| crystal | symmetry | case | functional | remark | result |
|---|---|---|---|---|---|
| reaction of aqueous HF2⁻ with Si(SiH3)3-Br (a cluster model of Si after halogen etching) that breaks the Si-Br bond | - | with 3 extra explicit water molecules and 1 M etchant, via an associative route | ωB97M-V/C-PCM//B3LYP-D4 | this method missed its lab check; no saddle was found, so a constrained structure stands in for it | first transition-state free energy referenced to the reactants at infinite separation (silicon–fluorine bond formation, 25 °C) 21.1 kJ mol⁻¹; Gibbs free energy of TS2 (Si–Br bond cleavage) relative to the separated reactants at 25 °C -31.4 kJ mol⁻¹ |
| a Si dangling bond (backed by two Si and one O) near the interface of SiO2 on Si(001) (model 3) | - | 0.7 Å into the Si from interface 2, total charge 0, reaction: Si• + HF → Si-F + H | r2SCAN+rVV10 | one path at one site in one model; not checked against measurements | ΔE of reaction, isolated reactants to isolated products 0.07 eV |
| rutile GeO2 | P42/mnm | Sc on the Ge site, charge 0, spin 1/2, about Cs symmetry, nucleus: O with 2 Ge at 1.82 to 1.84 Å and 1 Sc at 2.02 Å, 2.86 Å from the atom with the most spin, mean of 2 alike | PBEsol on HSE06 geometries | - | ¹⁷O isotropic hyperfine coupling constant -1.67 MHz; anisotropic ¹⁷O hyperfine coupling constant b (A∥ = a + 2b) -4.01 MHz; atomic spin population (Voronoi partitioning) 0.024 electrons |
| sp²-bonded amorphous phase of BN | - | reaction B-N + HCl → B-Cl + H-N of one molecule with one B-N bond, reactant complex, one representative bond of original length 1.44 Å between the attacked B (bound to 3 N) and the leaving N (bound to 3 B, at 110° and 119° to the bond) | r2SCAN+rVV10 | the glass is a bond-switching model | Bader charge on B at the site of attack 2.25 e; partial charge (Bader) on the leaving N -2.26 e; net Bader charge on the reacting molecule's Cl -0.34 e; Bader charge on the transferred H atom 0.31 e |
| OH- and H-passivated Si(100)-2×1 (one of each per dimer, OH lining one side of the row and H the other) | - | C atom (in a molecule with no bond to the surface; bonded to H, C and N; C-C 1.37 Å, C-N 1.38 Å) of intact adsorbed imidazole, coverage = 0.85/nm2 | r2SCAN ΔSCF on r2SCAN+rVV10 geometries | the surface is metastable, as it has a lower form | binding energy Eb of the carbon 1s level with respect to the vacuum level of the surface without adsorbates (calibrated to one measured line) 290.68 eV |
| a-InGaZnO (In:Ga:Zn = 2:1:3) | - | Zn atom (neighbours O at 1.95, 1.98 and 2.02 Å; H at 1.75 Å; nearest metal Zn at 3.11 Å; 1.75 Å from the defect) at interstitial H (charge -1; as H on metal; nearest metals Zn at 1.7 Å, In at 1.9 Å, Zn at 2.9 Å, Zn at 3.4 Å and Ga at 3.5 Å) | r2SCAN ΔSCF | not checked against measurements; a learned potential made the glass; usually not the lowest form at this charge; includes a lasting rearrangement of the glass; without the cell's charged background, about 0.2 eV higher per unit of positive charge | Zn 2p XPS binding energy shift vs. the mean over Zn atoms in the defect-free film 0.65 eV |
| α-cristobalite SiO2(101) with 4.9 single silanols per nm² | - | reaction O-H* + BEt3 → O-BEt2* + C2H6 (first ligand exchange), 1.63 nm² cell | r2SCAN+rVV10 | - | TS bond length of the new H-C bond 1.42 Å; TS bond length of the new B-O bond 1.73 Å; saddle-point distance R(O···H) of the bond broken in the reaction 1.21 Å; saddle-point distance R(B···C) of the bond broken in the reaction 1.76 Å; lower limit on νi of the TS imaginary mode 1201 cm⁻¹ |
| Ru_Co at the Σ3 (112)[1-10] STGB in fluorite-structured CoSi2 | - | one solute per 1.04 nm² of boundary area | r²SCAN | not checked against measurements; the fracture surfaces are metastable | change in Griffith work of interfacial separation per solute atom (Rice-Wang, negative if embrittling), solute at the energetically preferred site on either fracture surface -0.06 eV; W_sep(segregated) − W_sep(clean), solute at the lowest-energy site on either fracture surface -0.01 J m⁻²; surface segregation energy from a substitutional site in bulk CoSi2, solute at its most stable site on either fracture surface (negative if bound) -1.08 eV |
| a-GaZnO (Ga:Zn = 1:5) | - | O atom (of a hydroxyl; neighbours Ga at 1.90 Å (which has 4 O), Zn at 2.08 Å (4 O), Zn at 2.26 Å (5 O); H at 1.012 Å; 1.01 Å from the defect) at interstitial H (charge +1; as a hydroxyl; nearest metals Ga at 2.4 Å, Zn at 2.4 Å, Zn at 2.5 Å, Ga at 2.6 Å and Zn at 2.7 Å) | LAK on r2SCAN geometries | such values missed their lab check; a learned potential made the glass; the sign means little, as η is near 1 | NQCC C_Q for ¹⁷O 4.27 MHz; EFG asymmetry parameter η 0.99 |
| a-GaZnO (Ga:Zn = 1:1) | - | Zn atom (bonded to 4 O; 3.84 Å from the defect) at an O vacancy holding one H (charge -1; as H on metal; the missing O was bonded to 2 Ga and 1 Zn; nearest metals Ga at 1.4 Å, Ga at 2.0 Å, Zn at 2.0 Å, Ga at 3.3 Å and Ga at 3.5 Å) | HSE06 on r2SCAN geometries | such values missed their lab check; a learned potential made the glass; metals trap two of the electrons; includes a lasting rearrangement of the glass | C_Q(⁶⁷Zn) 27.6 MHz |
| monoclinic ZrO2 | P21/c | Mn on the Zr site, charge 0, spin 3/2, about C1 symmetry, nucleus: O with 1 Mn at 1.85 Å and 2 Zr at 2.10 Å, 1.85 Å from the atom with the most spin | PBEsol on HSE06 geometries | - | ¹⁷O isotropic hyperfine coupling constant -0.33 MHz; anisotropic ¹⁷O hyperfine coupling constant b (A∥ = a + 2b) 4.08 MHz; ¹⁷O CQ -4.38 MHz; atomic spin population (Voronoi partitioning) 0.017 electrons |
| zinc-blende Si0.5Ge0.5 | - | P on the Si site next to a missing Si atom, atomically ordered alloy, net magnetization 1 μB/cell (q = -2), 0 μB/cell (q = -3) | HSE | the same atoms are lower as another defect; such barriers missed their lab check, and real ones can be far lower | classical barrier for electron capture at charge state -2 (configuration-coordinate diagram) 0.01 eV; Marcus barrier for electron capture in charge state -2 0.01 eV; Marcus hole-capture barrier, q = -3 1.63 eV |
| a free-standing (0001) film of 7 cation layers cut from wurtzite (P63mc) ZnO | - | 2×2 cell, with 2 × (OH⁻ added on the positive face and H⁺ added on the negative face), doped with 1 Ga for Zn and 1 N for O per 36 Å² cell, dopants in the middle layers | r2SCAN on r2SCAN+rVV10 geometries | not checked against measurements | solution energy (taking up β-Ga2O3 and NH3 and giving off wurtzite ZnO and H2O) 1.480 eV per Ga |
| aqueous [Ta(HPO4)(H2PO4)(OH)3]⁻ | - | distorted octahedral, singlet, ligand bound by 3 phosphoryl O, protonated at phosphoryl O ×3; ligand, in any protonation state: phosphate | B3LYP-D4/C-PCM with no outer waters | - | shortest Ta–phosphoryl O bond distance 2.096 Å; longest Ta–O(phosphoryl) bond length 2.144 Å; length of the shortest Ta–OH bond 1.870 Å; length of the longest tantalum–hydroxide bond 1.929 Å |
| elementary step SiCl4* → SiCl3* + Cl* on RuSi(110) (CsCl structure, Ru/Si termination) precovered with 14.4 Si nm⁻² | - | 0.97 nm² of surface per periodic cell | optB88-vdW//rev-vdW-DF2 | the same calculation in rev-vdW-DF2 missed its lab check on clean surfaces' barriers; the surface itself rearranges; DFT didn't follow the whole path | activation barrier for the back reaction starting from separately adsorbed products 1.70 eV |
| Al(CH3)2Cl adsorbed on the Ni-precovered (22.4 nm⁻²), Al/Ni-terminated (110) surface of NiAl | - | 0.94 nm² of surface per periodic cell | r2SCAN+rVV10//rev-vdW-DF2 | the same calculation in rev-vdW-DF2 missed its lab check on clean surfaces; the surface itself rearranges; may include the slab's own magnetism; the program warned about an electronic state; the layer rearranges into a higher form than its reference, and a lower one may exist | E_ads (negative if bound) -2.69 eV; ΔE_ads relative to the clean surface (positive = weaker adsorption) -1.41 eV |
| zinc-blende SiC | - | Zn on the Si site, 3C phase, defect charge 0, total spin 1, near-C3v symmetry | HSE | such values missed their lab check; not corrected for spin contamination | DSS 1897 MHz; magnitude of the zero-field splitting parameter E (spin-spin contribution only) 0.00 MHz |
| rhombohedral TiBaO3 | R3m | Cd on the Ti site, using elemental reference phases for the atomic chemical potentials | r2SCAN with HSE06 band edges | not checked against measurements | defect formation energy E^f for a mid-gap Fermi level 7.43 eV; preferred defect charge q with the electron chemical potential at mid-gap -2 e |
| baddeleyite-type HfO2 | - | Y on the Hf site next to interstitial Li, charge +1, spin 1/2, about C1 symmetry, nucleus: Y with 7 O at 2.16 to 2.35 Å, part of the defect, 2.28 Å from the atom with the most spin | DD-PBE0 on HSE06 geometries | a lower, rearranged state exists | atomic spin population (Voronoi partitioning) -0.004 electrons |
| In–As bond oxidation in In(OH)2(H2O)-AsH2 (InAs cluster model) by aqueous Cl2 | - | 3 additional explicit water molecules, 1 M etchant, stepwise oxidation | r2SCAN-D4/SMD//B3LYP-D4 | this method missed its lab check; another path, with a much lower barrier, may be taken instead; rough, as its top isn't a saddle; the metal has fewer neighbors than in many solids, so may react far more easily than its film; the metal may hold too few waters; ωB97M-V's barriers on metals are below measured ones | effective activation Gibbs energy at 25 °C (maximum rise above the lowest preceding minimum, reactants included) 1.9 kJ mol⁻¹; per-bond log10 TST rate (rate in s⁻¹) for 1 M etchant at T = 25 °C 12.5 |
| adsorbate-free β-phase Mo2N(001) | - | ordered monolayer of the carboxylic acid C7H6O2 (R-COOH → RCOO* + ½ H2, R = phenyl), coverage 3.69 molecules nm⁻², 2 per surface cell | rev-vdW-DF2 | not checked against measurements; r2SCAN+rVV10's magnetism here may be an artefact; the uncoated surface has a lower, rebuilt form | monolayer formation energy per molecule from the uncoated substrate and the vapor (negative values favorable) -2.73 eV; ΔE_rxn per unit area (vs uncoated surface + gas, negative if exothermic) -10.1 eV/nm² |
| amorphous silicon oxycarbide with 9% C and no H (modelled as Si42C10O64) | - | reaction Si-C + HCl → Si-Cl + H-C of one molecule with one Si-C bond, at one 1.89 Å bond picked as typical, with the attacked Si bonded to 2 O and 2 C, and the leaving C to 4 Si at angles of 82°, 112° and 120° to the bond | r2SCAN+rVV10 | this method missed its lab check on reaction energies; the glass is a bond-switching model | net reaction energy E_rxn (reference: molecule in vacuum and empty glass matrix, negative values favorable) 1.02 eV |
| the reaction AlH2(Me-amd)* → AlH(Me-amd)* + H* on Al-terminated Ni2Al3(10-11) | - | Me-amd: N,N'-dimethylacetamidinate | r2SCAN+rVV10//rev-vdW-DF2 | this method puts whole depositions too far uphill | reaction energy E_rxn, non-interacting separate adsorbates 0.06 eV |
| Al2Au | Fm-3m | solute Si atoms, element-rich limits at μi = μi(pure element) or where a vacancy formation energy reaches zero, other compounds neglected | r²SCAN | this method missed its lab check | activation energy for Al-vacancy-mediated diffusion at equilibrium under Au-rich conditions, referenced to the most stable site 2.31 eV; activation energy for Al-vacancy-mediated diffusion at equilibrium under Al-rich conditions, referenced to the most stable site 4.04 eV |